Computed values

ordered SnS0.2Se0.2Te0.6 [Cm] was studied in DFT-HSE06, where its mean atomic volume equals 30.3 A^3/atom.
Within DFT-HSE06, ZnMg<sub>2</sub>O<sub>3</sub> [I4/mmm] (under 16 GPa) is found to have a calculated VBM–CBM gap of 4.80 eV.
ZnCsAs [C2/m] was studied in r2SCAN+D3(BJ) (remark: without LO-TO splitting), where its ω<sub>max</sub>(Γ) equals 270 cm^-1.
Within DFT-PBEsol, TiNbSi [I4/mmm] is found to have a mean atomic volume of 15.4 A^3/atom.
Zr2TaNb5Se12 [P1] was studied in DFT-HSE06, where its E<sub>form</sub> equals -1.03 eV per atom.
RuGe<sub>2</sub> [I4/mcm] was studied in PET-OMat-S (machine-learned potential), where its bulk elastic modulus equals 140 GPa.
Within DFT-HSE06, Cu2MgSiTe4 [I-42m] is found to have a calculated minimum vertical band gap of 1.662 eV.
Within DFT-r2SCAN, CdAgCuGeS<sub>2</sub>Te<sub>2</sub> [P1] is found to have an electron effective mass of 0.08 m₀.
Al<sub>5</sub>PtCo [Cm] was studied in DFT-r2SCAN, where its e-ph coupling constant equals 0.311 and its electron mean free path λ (300 K) equals 11.09 nm.
Within r2SCAN+D4, CsH<sub>2</sub>N [P2<sub>1</sub>/m] is found to have a total (electronic + ionic) dielectric constant of 15.1.
Hg<sub>2</sub>MgSe<sub>3</sub> [P6<sub>3</sub>mc] was studied in PET-MAD-S 1.6 (machine-learned potential), where its mean atomic volume equals 28.7 A^3/atom.
Within rVV10, Be<sub>6</sub>S<sub>5</sub>O [P31m] is found to have a hole effective mass (harmonic mean over directions) of 0.605 m₀, a VRH shear modulus G of 73.20 GPa, a Hill-averaged Young's modulus of 177.9 GPa, a highest phonon frequency at q = 0 for the cell used in the calculation of 645.4 cm^-1, an energy of mixing ΔE<sub>mix</sub> (reference states: BeO and BeS, both in space group P63mc) of 98.01 meV/atom and a Poisson's ratio (Voigt–Reuss–Hill average) of 0.215.
Within DFT-r2SCAN, Nb<sub>2</sub>Ba<sub>2</sub>O<sub>7</sub> [C2/m] (-1.5% uniaxial deformation along [010]) is found to have an elastic strain energy of 0.242 meV/atom and a σ (uniaxial, tension positive) of -0.246 GPa.
Within DFT-PBEsol, spinel V<sub>2</sub>MgO<sub>4</sub> (+0.8% uniaxial deformation along [001]) (remark: not the ground state) is found to have a lowest Γ-point phonon frequency excluding acoustic modes (imaginary reported as negative) of -70.32 cm^-1.
Within DFT-HSE06, AlZnMgCuTe<sub>4</sub> [I-4] (remark: doubtful: it includes the strain energy of another functional's geometry) is found to have an energy of mixing ΔE<sub>mix</sub> (reference states: CuZn<sub>2</sub>AlTe<sub>4</sub> and CuMg<sub>2</sub>AlTe<sub>4</sub>, both in space group I-42m) of 2.143 meV/atom.
magnesium boronitride [P4/mmm] was studied in B1WC, where its calculated VBM–CBM gap equals 1.28 eV.